monoclinic Cu2In2TeS3 (C2, no. 5); PET-OMat-S (machine-learned potential); average volume per atom: 23.8 Å^3/atom